Q: What does self-consistent phonons (a learned potential corrected by r²SCAN, on DFT's structure as the potential relaxed it when warm) give for CsCl-type HfOs (temperature: 1300)?
A: The minimum static SCPH frequency in the supercell at 1300 K with a machine-learned potential corrected to r2SCAN is 56 cm-1, the static ω of the softest cell-doubling phonon (T = 1300 K, SCPH, r²SCAN-corrected ML potential) is 102 cm-1, the static SCPH frequency of the lowest zone-center optical mode at 1300 K using an r2SCAN-corrected MLIP is 147 cm-1, the anharmonicity score σ^A with quantum zero-point fluctuations at 1300 K from SCPH using an r2SCAN-corrected machine-learned potential is 0.21, the SCPH atomic volume at 1300 K using an r2SCAN-corrected potential is 17.47 Å³/atom and the vibrational free energy at 1300 K from SCPH with an r2SCAN-corrected potential is -623.6 meV/atom.